- Ru₄BaB₄ (P4₂/n, tetragonal): r²SCAN ΔE_f -0.29 eV atom⁻¹
- AcThB2C2 (P-1): r²SCAN ΔE_f -0.44 eV atom⁻¹
- YbZn26OS26 (P1): r²SCAN ΔE_f -1.04 eV atom⁻¹
- BiLuO₄ (P4/nbm, tetragonal): r2SCAN+rVV10 ΔE_f -2.26 eV atom⁻¹
- MgIn2S4 (Fd-3m): r²SCAN ΔE_f -1.05 eV atom⁻¹
- Ga₂Ti₂C (R3̄m, rhombohedral): r²SCAN ΔE_f -0.64 eV atom⁻¹
- Be₂ErSi₂ (I4/mmm, tetragonal): r²SCAN ΔE_f -0.32 eV atom⁻¹
- ScRbS₂ (R3̄m, rhombohedral): r2SCAN+rVV10 ΔE_f -2.02 eV atom⁻¹
- Al₂CuNi (P3̄m1, trigonal): r²SCAN ΔE_f -0.44 eV atom⁻¹
- Ga₃Fe₆Mn₃Ge₂ (P4mm, tetragonal): r²SCAN ΔE_f -0.10 eV atom⁻¹
- Ni₃ScH (Pm3̄m, cubic): r²SCAN ΔE_f -0.34 eV atom⁻¹
- antiperovskite CdNi₃N: GGA-PBE ΔE_f -0.06 eV atom⁻¹